Calculated properties

orthorhombic CO2 in Pnma, pressure: 3 GPa by r2SCAN+D3(BJ) (remark: doubtful) → lattice constant a 8.561 Å, (V − V0)/V0 -16.31 %